formula	symmetry	case	theory	remark	net magnetic moment μ [μB/atom]
MnPt3Cu	Cmcm	-	r2SCAN	not the ground state	0.9
Fe3Si4	C2/m	(010) surface, 3.6 Å film	PBEsol	-	0.9
(100)-oriented Ba1 Co2 Ge2 surface	I4/mmm	4.0 Å thin film	PBEsol	doubtful	0.1
(010)-oriented Co3 Cs1 O6 surface	C2/m	8.4 Å thin film	r2SCAN	-	0.4
(100)-oriented Ge2 Mn2 Zr1 surface	I4/mmm	3.8 Å thin film	PBEsol	doubtful: this method may have relaxed the cell to another structure than the given one	1.0
(11-20)-oriented Au1 Fe1 Pt2 surface	R-3m	8.3 Å thin film	r²SCAN+rVV10	-	1.0
Co3 Mn4 Rh1	I4/mmm	-	r²SCAN+rVV10	-	2.0
Fe1 Hf4	I4/m	-	PBEsol	-	0.1
(10-10)-oriented Mn2 Rh3 Sb1 surface	P-3m1	3.8 Å thin film	r2SCAN	-	1.6
Cr6 Pt1 Rh5	Immm	-	r2SCAN	-	1.1
(110)-oriented Co1 Cr1 P2 surface	Pmc21	8.2 Å thin film	r²SCAN+rVV10	-	0.6
(0001)-oriented Al4 Ir2 Mn1 surface	R-3m	20.1 Å thin film	rev-vdW-DF2	-	0.4
(010)-oriented Cr1 Cu2 Na2 Te4 surface	C2/m	5.9 Å thin film	r2SCAN	-	0.4
(110)-oriented Co1 Pt2 surface	I4/mmm	3.8 Å thin film	r2SCAN	-	1.1
(100)-oriented Fe2 Si2 U1 surface	I4/mmm	3.9 Å thin film	SOGGA	-	0.0
Cs2RbMnO4	Imm2	(100) surface, 15.7 Å film	r2SCAN	-	0.2
Co1 O6 Re1 Sr2	P21/c	-	r2SCAN	not the ground state	0.2
(100)-oriented Ho1 Mg1 Sn1 surface	I4/mmm	4.4 Å thin film	PBEsol	-	1.2
Mn1 Rh1 Te1	-	slab cut parallel to the (110) plane, thickness: approx. 11 Å, indexing: ordered cell	vdW-DF2	-	1.3
Ga2 Ti1 Zr2	P4/mbm	-	BEEF-vdW	-	0.3
Mo2 Se6 V1	Cm	2D sheet, number of layers: 2	HSE06	-	0.1
Fe4 Mo1 Pt6 W1	I4/mmm	-	PBEsol	-	1.1
Co2Ge (dicobalt germanide)	-	slab cut parallel to the (100) plane, ~7 Å thick, outermost Co replaced by Ni	HISS	-	0.9
F6 Ni2 Sr1	P-31m	-	PBEsol	-	0.4